First-principles data

When a two-dimensional (2D) nanosheet of HfSSe (space group P3m1) (2 layers) is calculated with DFT (LDA), the mean electron effective mass is 0.36 electron masses.